DFT results

Task: estimate the r²SCAN result for N on O's site in amorphous InGaZnO4 (cooled at 270 K/ps) (mean over sites) (remark: a learned potential made the glass; not checked against measurements, and a related check on crystals missed).
Answer: E(1+/1-) - E_VBM 0.68 eV

Task: estimate the HSE result for interstitial C in alpha-quartz GeO2 in P3121 (remark: a lower state may be missing; the host's gap may be too narrow; this method missed its lab check).
Answer: E(2+/0) - E_VBM 2.85 eV and E_CBM - E(2+/0) 2.99 eV

Q: What does r²SCAN with HSE06 band edges give for Ti_i in zinc-blende boron nitride (remark: a lower state may be missing; less sure for a partly filled d or f shell; an unsure finite-size correction; the host's gap may be too narrow)?
A: The E(4+/2+) - E_VBM is 1.23 eV and the E_CBM - E(4+/2+) is 4.56 eV.

Task: estimate the DD-r²SCAN result for N_Al in w-aluminium nitride (net spin 1 μB at charge -1 and 2 μB at charge -2).
Answer: E(1-/2-) - E_VBM 3.62 eV and E_CBM - E(1-/2-) 3.03 eV

Task: estimate the r²SCAN with HSE06 band edges result for La_C in 4H-carborundum (on the 2b site with 4 Si neighbours at a mean 1.88 Å) (remark: less sure for a partly filled d or f shell; the host's gap may be too narrow; this method missed its lab check).
Answer: E(0/1-) - E_VBM 2.34 eV and E_CBM - E(0/1-) 0.80 eV

Q: What does DD-r²SCAN give for Cr_Al in sapphire (aluminium oxide) (net spin 4 μB at charge -1 and 5 μB at charge -2)?
A: The E(1-/2-) - E_VBM is 8.98 eV and the E_CBM - E(1-/2-) is 1.17 eV.

When Si (Fd-3m) is measured, the defect level above the valence band is 0.55 eV (for Cd, double acceptor, (0/-), substitutional).
Q: What does HSE give for Cd_Si in diamond cubic elemental silicon (in its lowest form at each charge)?
A: The E(1-/2-) - E_VBM is 0.82 eV, the rate of change with pressure of ET − EV for the (-1/-2) level is -2 meV/GPa and the d(EC − ET)/dp, -1/-2 level is -16 meV/GPa.

Task: estimate the r²SCAN+rVV10 + SOC result for Ta on Mo's site beside O on S's site in free-standing monolayer 2H-MoS2 (remark: such values missed their lab check).
Answer: E(1+/0) - E_VBM -0.25 eV, E_CBM - E(1+/0) 1.98 eV, Fermi-level position of the +1/0 charge-state transition, with the vacuum level as zero -6.38 eV, E(0/1-) - E_VBM 0.62 eV, E_CBM - E(0/1-) 1.11 eV and Fermi-level position of the 0/-1 charge-state transition, with the vacuum level as zero -5.51 eV